reaction of MoO2F2 with SiH2Cl2 to form MoO2(SiHCl2)F and HF in the gas phase; ωB97X-D3(BJ); ΔS‡(298 K, 1 bar) relative to separated reactants on the singlet surface: -152.7 J/(mol K); ZPVE term in the enthalpy barrier for the singlet channel with respect to infinitely separated reactants: -4.2 kJ mol⁻¹
gas-phase abstraction Pt(CH3)2(cod) + H → Pt(CH2)(CH3)(cod) + H2, cod: 1,5-cyclooctadiene; ωB97X-D3(BJ); ΔS‡ (298 K, 1 bar, doublet path, vs. separated reactants): -92.5 J/(mol K); ZPVE term in the enthalpy barrier for the doublet channel with respect to infinitely separated reactants: -6.0 kJ mol⁻¹